Compound	Space group	System	Method	Remark	Result
Mg2SnSiN4	#82	+2% uniaxial strain along [001]	MACE-MPA-0 (machine-learned potential)	-	energy relative to the unstrained cell 1.671 meV/atom; uniaxial stress, positive in tension 2.146 GPa
CoPt2Ni8	#12	-1% biaxial strain in the (010) plane	PET-OMat-S (machine-learned potential)	-	energy relative to the unstrained cell 1.797 meV/atom; mean in-plane stress, positive in tension -2.511 GPa
L12-ordered Au3Cu	-	+1% biaxial strain in the (110) plane	EAM (force field)	-	energy relative to the unstrained cell 1.856 meV/atom; mean in-plane stress, positive in tension 1.940 GPa
Ge2Sb4SeTe7	#6	+3.38% shear strain between [010] and [001]	LDA	-	energy relative to the unstrained cell 3.296 meV/atom; shear stress 1.032 GPa
ScNi2Pt2Au	#44	+2.4% biaxial strain in the (001) plane	HSE06	doubtful	energy relative to the unstrained cell 14.55 meV/atom
Mg2CdZnTe4	#8	-1.5% uniaxial strain along [001], other dimensions held	MACE-MPA-0 (machine-learned potential)	-	energy relative to the unstrained cell 1.347 meV/atom; uniaxial stress, positive in tension -0.859 GPa
dinitrogen oxide	#62	+1.12% shear strain between [001] and [100]	rev-vdW-DF2	-	energy relative to the unstrained cell 0.022 meV/atom; shear stress 0.045 GPa
Ru2Cu7Al3	I-4m2	+3% biaxial strain in the (001) plane, other dimensions held	PET-OMat-S (machine-learned potential)	-	energy relative to the unstrained cell 19.88 meV/atom; mean in-plane stress, positive in tension 7.836 GPa
Ga3Al2As5	I-4m2	+3% uniaxial strain along [100], other dimensions held	PET-MAD-S 1.6 (machine-learned potential)	-	energy relative to the unstrained cell 7.642 meV/atom; uniaxial stress, positive in tension 3.541 GPa
Co3PtNi2	#141	+1.2% biaxial strain in the (001) plane	EAM (force field)	-	energy relative to the unstrained cell 1.425 meV/atom; mean in-plane stress, positive in tension 1.621 GPa
Cu3CS4	I-42m	+1% uniaxial strain along [001], other dimensions held	r2SCAN+D3(BJ)-ATM	-	energy relative to the unstrained cell 0.692 meV/atom; uniaxial stress, positive in tension 1.423 GPa
anti-CdCl2-type dicesium oxide	#166	+3% biaxial strain in the (0001) plane, other dimensions held	PBEsol	-	energy relative to the unstrained cell 4.699 meV/atom; mean in-plane stress, positive in tension 0.782 GPa